Calculated properties

A surface Hf atom (bonded to 3 O and 4 F, and to O of the adsorbate; 2.2 Å below the adsorbate-free surface's top heavy atom) beside intact adsorbed O3 on fluorinated monoclinic HfO2(-111) surface (18.3 F/nm²) (adsorbed at a surface density of 0.76 × 10¹⁴ per cm²) was studied in r2SCAN on r2SCAN+rVV10 geometries (remark: the surface is metastable, as it has a lower form), where its ground-state Bader charge of Hf equals 2.71 e and its final-state Bader charge of Hf, including the core-hole charge equals 2.89 e.